Calculated properties

When GaIr₂Mg [No. 123] is calculated with r²SCAN, the V/N is 14.1 Å^3/atom.
We ran r2SCAN+rVV10 on IrCa₆Te₂ [No. 189] and found that its width of the hyperbolic region is 0.05 eV and its interband ε2 averaged over 800–2500 nm is 21.
We ran r²SCAN on Zn₂AgLa₃ [No. 123] and found that its net magnetization is 0.043 T and its electron spin polarisation at εF is 13 %.
When CuPt₆Cr [No. 225] is calculated with r²SCAN, the total magnetic moment per atom is 0.00 Bohr magnetons per atom.
When Pt₄PdRh₄ [No. 139] is calculated with r²SCAN, the net magnetization is 0.49 T and the electron spin polarisation at εF is 21 %.
When PbK₂SeS [No. 11] is calculated with r2SCAN+rVV10, the Vzz at the Pb nucleus is -32.1 ×10²¹ V/m², the EFG asymmetry parameter η at the Pb site is 0.14, the Vzz at the Se nucleus is -15.3 ×10²¹ V/m², the EFG asymmetry parameter η at the Se site is 0.55, the Vzz at the S nucleus is 10.4 ×10²¹ V/m² and the EFG asymmetry parameter η at the S site is 0.17.
We ran r²SCAN on ScZr2P [Cmcm] and found that its Sc 3d electron count per atom (filled states) is 1.8, its Sc 3d-band center vs. EF (occupied states) is -1.36 eV, its Zr 4d electron count per atom (filled states) is 3.2, its Zr 4d-band center vs. EF (occupied states) is -1.71 eV, its P 3p electron count per atom (filled states) is 3.8 and its P 3p-band center vs. EF (occupied states) is -3.94 eV.
We ran r²SCAN on Zn₂Ir₃ [No. 166] and found that its ε2^inter(3 eV) is 17 and its ε2^inter(5 eV) is 6.8.